Computed values

Crystal & Space group & Functional & Colour CIELAB (L*) & Colour CIELAB (a*) & Colour CIELAB (b*) & Colour CIELAB (C*) \\
\hline
Ca4RhAu & C2/c & r2SCAN meta-GGA & 80 & 0.00 & 7 & 7 \\